Compound  Space group  Case  Method  Remark  Result
tetragonal WSi2  I4/mmm  F_{i} diffusion, easiest diffusion direction, lying in (001)  r²SCAN + harmonic transition-state theory  not checked against measurements; most of the impurity would be trapped at vacancies, so a measured diffusivity would be lower  log10 diffusivity (m²/s, T = 100 °C) -12.3; log10 diffusivity (m²/s, T = 400 °C) -9.8; log10 diffusivity (m²/s, T = 800 °C) -8.7; diffusion E_a (local Arrhenius slope, 400 °C) 0.41 eV; log10 of the diffusion pre-exponential factor D_0 (m²/s) at 400 °C -6.8
hexagonal Ti5Si3  P6_3/mcm  Br_{i} diffusion, along [001], the fastest diffusion direction  PBEsol + harmonic transition-state theory on rescaled r²SCAN geometries and vibrations  not checked against measurements; one saddle of the network is mostly a move of host atoms, with an assumed prefactor  log10 diffusivity (m²/s, T = 100 °C) -43.7; log10 diffusivity (m²/s, T = 400 °C) -27.1; log10 diffusivity (m²/s, T = 800 °C) -19.5; diffusion E_a (local Arrhenius slope, 400 °C) 2.75 eV; log10 of the diffusion pre-exponential factor D_0 (m²/s) at 400 °C -6.6
excess nitrogen atom in a-W64B20N16  -  neglecting quantum-mechanical tunneling, mean for the set of cells  r²SCAN + harmonic transition-state theory  not checked against measurements; a site's energy may be too low, if the glass itself settled; a most stable site has a host atom moved to another place, and a lower one may have been missed; a cell of the glass isn't fully settled; the settled glass's own saddles weren't calculated, which makes the barrier unsure; exchange with the host's own atoms wasn't searched, and may be easier; for H in metallic glasses such barriers are mostly above the measured ones; a learned potential made the glass; may be off by several orders of magnitude  log₁₀[D(25 °C)/(m²/s)] -48.4; log₁₀[D(100 °C)/(m²/s)] -40.0; log₁₀[D(400 °C)/(m²/s)] -25.2
orthorhombic ZrSi2  Cmcm  Cl_{i} diffusion, Cl replacing Si at rest, the Si atom expelled, D along [010] (slowest direction)  r²SCAN + harmonic transition-state theory  not checked against measurements; one saddle of the network is mostly a move of host atoms, with an assumed prefactor; most of the impurity would be trapped at vacancies, so a measured diffusivity would be lower; reaching this path from the most stable site may cost more  log10 diffusivity (m²/s, T = 100 °C) -40.6; log10 diffusivity (m²/s, T = 400 °C) -25.7; log10 diffusivity (m²/s, T = 800 °C) -18.9; diffusion E_a (local Arrhenius slope, 400 °C) 2.46 eV; log10 of the diffusion pre-exponential factor D_0 (m²/s) at 400 °C -7.3
hexagonal AlTi2C  P6_3/mmc  N_{i} diffusion, [001] direction, where diffusivity is lowest  RPBE + harmonic transition-state theory on rescaled r²SCAN geometries and vibrations  not checked against measurements; most of the impurity would be trapped at vacancies, so a measured diffusivity would be lower; reaching this path from the most stable site may cost more  log10 diffusivity (m²/s, T = 100 °C) -49.7; log10 diffusivity (m²/s, T = 400 °C) -29.8; log10 diffusivity (m²/s, T = 800 °C) -20.5; diffusion E_a (local Arrhenius slope, 400 °C) 3.32 eV; log10 of the diffusion pre-exponential factor D_0 (m²/s) at 400 °C -5.0
orthorhombic IrSi  Pnma  Br_{i} diffusion, Br replacing Si at rest, the Si atom expelled, D along [001] (slowest direction)  RPBE + harmonic transition-state theory on rescaled r²SCAN geometries and vibrations  not checked against measurements; the lowest interstitial has a host atom off its site, which may take a high barrier to reach; the small cell strains the interstitial, raising its energy; the small cell strains the saddle, raising its energy; most of the impurity would be trapped at vacancies, so a measured diffusivity would be lower  log10 diffusivity (m²/s, T = 100 °C) -27.5; log10 diffusivity (m²/s, T = 400 °C) -18.4; log10 diffusivity (m²/s, T = 800 °C) -14.3; diffusion E_a (local Arrhenius slope, 400 °C) 1.49 eV; log10 of the diffusion pre-exponential factor D_0 (m²/s) at 400 °C -7.3
cubic CoSi  P2_13  S_{i} diffusion  r²SCAN+rVV10 + harmonic transition-state theory on rescaled r²SCAN geometries and vibrations  not checked against measurements; the small cell strains the interstitial, raising its energy; the small cell strains the saddle, raising its energy; most of the impurity would be trapped at vacancies, so a measured diffusivity would be lower  log10 diffusivity (m²/s, T = 100 °C) -13.1; log10 diffusivity (m²/s, T = 400 °C) -10.7; log10 diffusivity (m²/s, T = 800 °C) -9.6; diffusion E_a (local Arrhenius slope, 400 °C) 0.39 eV; log10 of the diffusion pre-exponential factor D_0 (m²/s) at 400 °C -7.8
orthorhombic TiSi2  Cmcm  Cl_{i} diffusion, kick-out path with Cl replacing lattice Si, fastest axis [001]  r²SCAN+rVV10 + harmonic transition-state theory on rescaled r²SCAN geometries and vibrations  not checked against measurements; one hop wasn't confirmed by a DFT saddle, so a barrier may be higher; most of the impurity would be trapped at vacancies, so a measured diffusivity would be lower; reaching this path from the most stable site may cost more  log10 diffusivity (m²/s, T = 100 °C) -18.4; log10 diffusivity (m²/s, T = 400 °C) -12.8; log10 diffusivity (m²/s, T = 800 °C) -10.2; diffusion E_a (local Arrhenius slope, 400 °C) 0.94 eV; log10 of the diffusion pre-exponential factor D_0 (m²/s) at 400 °C -5.8
hexagonal NbN  P-6m2  O_{i} diffusion, along [001], the fastest diffusion direction  PBEsol + harmonic transition-state theory on rescaled r²SCAN geometries and vibrations  not checked against measurements; a lower path may have been missed; most of the impurity would be trapped at vacancies, so a measured diffusivity would be lower  log10 diffusivity (m²/s, T = 100 °C) -44.2; log10 diffusivity (m²/s, T = 400 °C) -27.1; log10 diffusivity (m²/s, T = 800 °C) -19.2; diffusion E_a (local Arrhenius slope, 400 °C) 2.83 eV; log10 of the diffusion pre-exponential factor D_0 (m²/s) at 400 °C -5.9
hexagonal MoP  P-6m2  N_{i} diffusion, easiest diffusion direction, lying in (001)  r²SCAN + harmonic transition-state theory  not checked against measurements; most of the impurity would be trapped at vacancies, so a measured diffusivity would be lower  log10 diffusivity (m²/s, T = 100 °C) -36.4; log10 diffusivity (m²/s, T = 400 °C) -22.9; log10 diffusivity (m²/s, T = 800 °C) -16.6; diffusion E_a (local Arrhenius slope, 400 °C) 2.25 eV; log10 of the diffusion pre-exponential factor D_0 (m²/s) at 400 °C -6.0
trigonal Al3Ni2  P-3m1  He_{i} diffusion, [001] direction, where diffusivity is lowest  r²SCAN + harmonic transition-state theory  not checked against measurements  log10 diffusivity (m²/s, T = 100 °C) -58.1; log10 diffusivity (m²/s, T = 400 °C) -34.3; log10 diffusivity (m²/s, T = 800 °C) -23.3; diffusion E_a (local Arrhenius slope, 400 °C) 3.95 eV; log10 of the diffusion pre-exponential factor D_0 (m²/s) at 400 °C -4.7
hexagonal Ti  P6_3/mmc  N_{i} diffusion, easiest diffusion direction, lying in (001)  RPBE + harmonic transition-state theory on rescaled r²SCAN geometries and vibrations  the same calculation in r2SCAN missed its lab check on diffusivities  log10 diffusivity (m²/s, T = 100 °C) -36.5; log10 diffusivity (m²/s, T = 400 °C) -22.7; log10 diffusivity (m²/s, T = 800 °C) -16.3; diffusion E_a (local Arrhenius slope, 400 °C) 2.29 eV; log10 of the diffusion pre-exponential factor D_0 (m²/s) at 400 °C -5.6
tetragonal Al3Nb  I4/mmm  Cl_{i} diffusion, easiest diffusion direction, lying in (001)  RPBE + harmonic transition-state theory on rescaled r²SCAN geometries and vibrations  not checked against measurements; most of the impurity would be trapped at vacancies, so a measured diffusivity would be lower  log10 diffusivity (m²/s, T = 100 °C) -16.1; log10 diffusivity (m²/s, T = 400 °C) -12.0; log10 diffusivity (m²/s, T = 800 °C) -10.1; diffusion E_a (local Arrhenius slope, 400 °C) 0.69 eV; log10 of the diffusion pre-exponential factor D_0 (m²/s) at 400 °C -6.8
tetragonal Al3Ru2  I4/mmm  C_{i} diffusion, least favorable direction for diffusion, contained in the (001) plane  RPBE + harmonic transition-state theory on rescaled r²SCAN geometries and vibrations  not checked against measurements  log10 diffusivity (m²/s, T = 100 °C) -29.2; log10 diffusivity (m²/s, T = 400 °C) -18.9; log10 diffusivity (m²/s, T = 800 °C) -14.1; diffusion E_a (local Arrhenius slope, 400 °C) 1.72 eV; log10 of the diffusion pre-exponential factor D_0 (m²/s) at 400 °C -6.0
excess oxygen atom in a-WN  -  neglecting quantum-mechanical tunneling, mean for the set of cells  r²SCAN + harmonic transition-state theory  not checked against measurements; one hop may have a higher saddle; an unconverged hop may be higher; mostly host atoms move at a saddle, so the prefactor is poor; leaves out a cell with no converged saddle; for H in metallic glasses such barriers are mostly above the measured ones; a learned potential made the glass; may be off by several orders of magnitude  log₁₀[D(25 °C)/(m²/s)] -51.3; log₁₀[D(100 °C)/(m²/s)] -42.3; log₁₀[D(400 °C)/(m²/s)] -26.5
ZrN  Fm-3m  O migration by the interstitial mechanism  RPBE + harmonic transition-state theory on rescaled r²SCAN geometries and vibrations  not checked against measurements; most of the impurity would be trapped at vacancies, so a measured diffusivity would be lower  log10 diffusivity (m²/s, T = 100 °C) -34.6; log10 diffusivity (m²/s, T = 400 °C) -21.7; log10 diffusivity (m²/s, T = 800 °C) -15.8; diffusion E_a (local Arrhenius slope, 400 °C) 2.14 eV; log10 of the diffusion pre-exponential factor D_0 (m²/s) at 400 °C -5.7
MoN  Pnma  C migration by the interstitial mechanism, at rest C takes a site of N and pushes that atom out, in the fastest direction, along [001]  r²SCAN + harmonic transition-state theory  not checked against measurements; a lower path may have been missed; most of the impurity would be trapped at vacancies, so a measured diffusivity would be lower; reaching this path from the most stable site may cost more  log10 diffusivity (m²/s, T = 100 °C) -49.8; log10 diffusivity (m²/s, T = 400 °C) -30.5; log10 diffusivity (m²/s, T = 800 °C) -21.5; diffusion E_a (local Arrhenius slope, 400 °C) 3.21 eV; log10 of the diffusion pre-exponential factor D_0 (m²/s) at 400 °C -6.4
hexagonal Ta5N6  P6_3/mcm  C_{i} diffusion, C replacing N at rest, the N atom expelled, D along [001] (slowest direction)  r²SCAN+rVV10 + harmonic transition-state theory on rescaled r²SCAN geometries and vibrations  not checked against measurements; the real crystal is probably full of vacancies, unlike this ideal one; most of the impurity would be trapped at vacancies, so a measured diffusivity would be lower  log10 diffusivity (m²/s, T = 100 °C) -54.9; log10 diffusivity (m²/s, T = 400 °C) -33.0; log10 diffusivity (m²/s, T = 800 °C) -22.9; diffusion E_a (local Arrhenius slope, 400 °C) 3.62 eV; log10 of the diffusion pre-exponential factor D_0 (m²/s) at 400 °C -5.9
tetragonal Ti2N  P4_2/mnm  He_{i} diffusion, along [001], the fastest diffusion direction  r²SCAN+rVV10 + harmonic transition-state theory on rescaled r²SCAN geometries and vibrations  not checked against measurements; in at least one functional the barrier is too small to resolve; rough, as the barrier is comparable to kT  log10 diffusivity (m²/s, T = 100 °C) -7.5; log10 diffusivity (m²/s, T = 400 °C) -7.4; log10 diffusivity (m²/s, T = 800 °C) -7.3; diffusion E_a (local Arrhenius slope, 400 °C) 0.02 eV; log10 of the diffusion pre-exponential factor D_0 (m²/s) at 400 °C -7.2
orthorhombic Ni2Si  Pnma  He_{i} diffusion, along [010], the fastest diffusion direction  r²SCAN + harmonic transition-state theory  not checked against measurements; an unconverged hop may be higher; most of the impurity would be trapped at vacancies, so a measured diffusivity would be lower  log10 diffusivity (m²/s, T = 100 °C) -11.1; log10 diffusivity (m²/s, T = 400 °C) -8.8; log10 diffusivity (m²/s, T = 800 °C) -7.7; diffusion E_a (local Arrhenius slope, 400 °C) 0.39 eV; log10 of the diffusion pre-exponential factor D_0 (m²/s) at 400 °C -5.9
trigonal Ta2N  P-31m  Br_{i} diffusion, [001] direction, where diffusivity is lowest  r²SCAN + harmonic transition-state theory  not checked against measurements; the lowest interstitial has a host atom off its site, which may take a high barrier to reach; in the undisturbed crystal it would dissolve less, bind to vacancies more strongly and perhaps move faster; the small cell strains the interstitial, raising its energy; the small cell strains the saddle, raising its energy; most of the impurity would be trapped at vacancies, so a measured diffusivity would be lower; reaching this path from the most stable site may cost more  log10 diffusivity (m²/s, T = 100 °C) -37.7; log10 diffusivity (m²/s, T = 400 °C) -24.0; log10 diffusivity (m²/s, T = 800 °C) -17.6; diffusion E_a (local Arrhenius slope, 400 °C) 2.27 eV; log10 of the diffusion pre-exponential factor D_0 (m²/s) at 400 °C -7.0
tetragonal Ta4N5  I4/m  F_{i} diffusion, fluorine substitutes for and ejects a lattice nitrogen atom during migration, within the (001) plane, where diffusion is slowest  r²SCAN + harmonic transition-state theory  not checked against measurements; the barrier for three-dimensional diffusion is at rougher settings; one hop wasn't confirmed by a DFT saddle, so a barrier may be higher; most of the impurity would be trapped at vacancies, so a measured diffusivity would be lower  log10 diffusivity (m²/s, T = 100 °C) -55.0; log10 diffusivity (m²/s, T = 400 °C) -33.6; log10 diffusivity (m²/s, T = 800 °C) -23.6; diffusion E_a (local Arrhenius slope, 400 °C) 3.56 eV; log10 of the diffusion pre-exponential factor D_0 (m²/s) at 400 °C -7.0
TiC  Fm-3m  N migration by the interstitial mechanism, at rest N takes a site of C and pushes that atom out  r²SCAN+rVV10 + harmonic transition-state theory on rescaled r²SCAN geometries and vibrations  not checked against measurements; the lowest interstitial has a host atom off its site, which may take a high barrier to reach; in the undisturbed crystal it would dissolve less, bind to vacancies much more strongly and perhaps move faster; most of the impurity would be trapped at vacancies, so a measured diffusivity would be lower  log10 diffusivity (m²/s, T = 100 °C) -48.7; log10 diffusivity (m²/s, T = 400 °C) -30.4; log10 diffusivity (m²/s, T = 800 °C) -21.9; diffusion E_a (local Arrhenius slope, 400 °C) 3.04 eV; log10 of the diffusion pre-exponential factor D_0 (m²/s) at 400 °C -7.6
V2N  P-31m  B migration by the interstitial mechanism, in the slowest direction, along [001]  PBEsol + harmonic transition-state theory on rescaled r²SCAN geometries and vibrations  not checked against measurements; the lowest interstitial has a host atom off its site, which may take a high barrier to reach; in the undisturbed crystal it would dissolve less, bind to vacancies more strongly and perhaps move faster; one saddle of the network is mostly a move of host atoms, with an assumed prefactor  log10 diffusivity (m²/s, T = 100 °C) -45.0; log10 diffusivity (m²/s, T = 400 °C) -27.7; log10 diffusivity (m²/s, T = 800 °C) -19.7; diffusion E_a (local Arrhenius slope, 400 °C) 2.87 eV; log10 of the diffusion pre-exponential factor D_0 (m²/s) at 400 °C -6.2
excess oxygen atom in a-Ru46W28N26  -  neglecting quantum-mechanical tunneling, mean for the set of cells  r²SCAN + harmonic transition-state theory  not checked against measurements; the glass itself settled at a site, which makes this unsure; a most stable site has a host atom moved to another place, and a lower one may have been missed; leaves out a cell with no converged saddle; for H in metallic glasses such barriers are mostly above the measured ones; a learned potential made the glass; may be off by several orders of magnitude  log₁₀[D(25 °C)/(m²/s)] -42.4; log₁₀[D(100 °C)/(m²/s)] -35.2; log₁₀[D(400 °C)/(m²/s)] -22.6
TiAl3  I4/mmm  Ar migration by the interstitial mechanism, at rest Ar takes a site of Al and pushes that atom out, in the fastest direction, within the (001) plane  RPBE + harmonic transition-state theory on rescaled r²SCAN geometries and vibrations  not checked against measurements; the lowest interstitial has a host atom off its site, which may take a high barrier to reach; in the undisturbed crystal it would dissolve less, bind to vacancies much more strongly and perhaps move faster; one saddle of the network is mostly a move of host atoms, with an assumed prefactor; most of the impurity would be trapped at vacancies, so a measured diffusivity would be lower; reaching this path from the most stable site may cost more  log10 diffusivity (m²/s, T = 100 °C) -24.4; log10 diffusivity (m²/s, T = 400 °C) -16.6; log10 diffusivity (m²/s, T = 800 °C) -12.9; diffusion E_a (local Arrhenius slope, 400 °C) 1.30 eV; log10 of the diffusion pre-exponential factor D_0 (m²/s) at 400 °C -6.8
excess chlorine atom in a-Ti37Al27C36  -  neglecting quantum-mechanical tunneling, mean for the set of cells  PBEsol + harmonic transition-state theory on rescaled r²SCAN geometries and vibrations  not checked against measurements; a site's energy may be too low, if the glass itself settled; a most stable site has a host atom moved to another place, and a lower one may have been missed; mostly host atoms move at a saddle, so the prefactor is poor; the glass itself settled at a site, which makes this unsure; for H in metallic glasses such barriers are mostly above the measured ones; a learned potential made the glass; may be off by several orders of magnitude  log₁₀[D(25 °C)/(m²/s)] -49.6; log₁₀[D(100 °C)/(m²/s)] -41.0; log₁₀[D(400 °C)/(m²/s)] -25.8
excess oxygen atom in a-Ti47N33O20  -  neglecting quantum-mechanical tunneling, mean for the set of cells  RPBE + harmonic transition-state theory on rescaled r²SCAN geometries and vibrations  not checked against measurements; the glass itself settled at a site, which makes this unsure; a cell of the glass isn't fully settled; the settled glass's own saddles weren't calculated, which makes the barrier unsure; a most stable site has a host atom moved to another place, and a lower one may have been missed; one hop may have a higher saddle; an unconverged hop may be higher; mostly host atoms move at a saddle, so the prefactor is poor; exchange with the host's own atoms wasn't searched, and may be easier; for H in metallic glasses such barriers are mostly above the measured ones; a learned potential made the glass; may be off by several orders of magnitude  log₁₀[D(25 °C)/(m²/s)] -51.7; log₁₀[D(100 °C)/(m²/s)] -42.7; log₁₀[D(400 °C)/(m²/s)] -26.6
hexagonal Os  P6_3/mmc  F_{i} diffusion, along [001], the fastest diffusion direction  r²SCAN + harmonic transition-state theory  not checked against measurements; most of the impurity would be trapped at vacancies, so a measured diffusivity would be lower; reaching this path from the most stable site may cost more  log10 diffusivity (m²/s, T = 100 °C) -21.2; log10 diffusivity (m²/s, T = 400 °C) -14.5; log10 diffusivity (m²/s, T = 800 °C) -11.3; diffusion E_a (local Arrhenius slope, 400 °C) 1.12 eV; log10 of the diffusion pre-exponential factor D_0 (m²/s) at 400 °C -6.0
cubic WN  Pm-3m  Ar_{i} diffusion, stable configuration: substitutional Ar on the N sublattice plus the ejected N atom  PBEsol + harmonic transition-state theory on rescaled r²SCAN geometries and vibrations  not checked against measurements; the lowest interstitial has a host atom off its site, which may take a high barrier to reach; in the undisturbed crystal it would dissolve less, bind to vacancies much more strongly and perhaps move faster; the small cell strains the interstitial, raising its energy; one saddle of the network is mostly a move of host atoms, with an assumed prefactor; a lower path may have been missed; most of the impurity would be trapped at vacancies, so a measured diffusivity would be lower; reaching this path from the most stable site may cost more  log10 diffusivity (m²/s, T = 100 °C) -52.8; log10 diffusivity (m²/s, T = 400 °C) -32.7; log10 diffusivity (m²/s, T = 800 °C) -23.4; diffusion E_a (local Arrhenius slope, 400 °C) 3.34 eV; log10 of the diffusion pre-exponential factor D_0 (m²/s) at 400 °C -7.7
excess fluorine atom in a-TaC  -  neglecting quantum-mechanical tunneling, mean for the set of cells  r²SCAN + harmonic transition-state theory  not checked against measurements; a site's energy may be too low, if the glass itself settled; a most stable site has a host atom moved to another place, and a lower one may have been missed; an unconverged hop may be higher; leaves out a cell with no converged saddle; for H in metallic glasses such barriers are mostly above the measured ones; a learned potential made the glass; may be off by several orders of magnitude  log₁₀[D(25 °C)/(m²/s)] -62.8; log₁₀[D(100 °C)/(m²/s)] -51.6; log₁₀[D(400 °C)/(m²/s)] -31.7
cubic TiN  Fm-3m  C_{i} diffusion, stable configuration: substitutional C on the N sublattice plus the ejected N atom  r²SCAN+rVV10 + harmonic transition-state theory on rescaled r²SCAN geometries and vibrations  not checked against measurements; a lower path may have been missed; most of the impurity would be trapped at vacancies, so a measured diffusivity would be lower  log10 diffusivity (m²/s, T = 100 °C) -33.0; log10 diffusivity (m²/s, T = 400 °C) -21.4; log10 diffusivity (m²/s, T = 800 °C) -16.0; diffusion E_a (local Arrhenius slope, 400 °C) 1.92 eV; log10 of the diffusion pre-exponential factor D_0 (m²/s) at 400 °C -7.0